Simulation summary

YSc₂InN₄ in Pmmm (+1.5% biaxial strain parallel to (010)) was studied in sX-LDA, where its calculated direct band gap equals 1.490 eV.